Calculated properties

At the N12 level, a HfCu₄Zn₄(110) slab in I4/mmm, tetragonal (11.9 Å thin film) (remark: doubtful: it includes the strain energy of another functional's geometry) shows a surface energy σ of 1.23 J m-2. At the LDA level, a neutral Ti-on-Ir antisite in TiIr2Ga in P4/mmm (32-atom cell) shows a N(E) within ~0.4 eV of EF of 0.564 states/eV per atom. At the PET-OMat-S (machine-learned potential) level, a Ti_Ge center in GeCu₂O₄ in C2/c, monoclinic (1 out of 4) shows a substitution energy of -4.10 eV. At the r2SCAN level, a Zn_Cd⁰ center in CdZn₂S₃ in Imm2, orthorhombic (30-atom cell, chemical potentials of the pure elements) shows an E_f of -0.28 eV. At the r2SCAN+SOC level, a Hᵢ⁰ center in La₆RuPt₂Pd in R3, rhombohedral (30-atom supercell) shows a N(E) within ~0.4 eV of EF of 0.769 states/eV per atom. According to r2SCAN, K2NbCl6 in P4/mnc has a lattice parameter along the a axis of 6.920 Å and a lattice parameter c of 10.21 Å. At the HSEsol level, Pd substituting for Nb in 1T-NbS2 in P-3m1 (1 in 9) shows a N(E) within ~0.4 eV of EF of 0.389 states/eV per atom. According to LDA, a USbS(100) slab in P4/nmm, tetragonal (8.0 Å thin film) (remark: doubtful: it includes the strain energy of another functional's geometry) has a surface energy σ of 0.96 J m-2.